r²SCAN+SOC predicts that CaZnGe in P-62m has a D(E) averaged from about 0.2 eV below to about 0.2 eV above EF of 0.084 states/eV per atom.

SevenNet-l3i5 (machine-learned potential) predicts that La3PAs2 in Immm, orthorhombic has a frequency of the lowest Γ-point optical mode (negative values denote imaginary frequencies) of 78.13 cm^-1.